First-principles data

Task: estimate the r2SCAN+rVV10 result for the ligand transfer F* + BCl3 → Cl* + BFCl2, which hands Cl to a top Hf atom (originally bonded to 5 F and 3 O) on fluorinated m-HfO2(-111), F areal density 18.3 × 10¹⁴ cm⁻² (A = 1.31 nm² per surface cell) (remark: a surface atom is also pulled from its site; the product has a lower form; the starting site has a lower form; the surface is metastable, as it has a lower form).
Answer: length of the newly formed Cl-Hf bond in the product 2.29 Å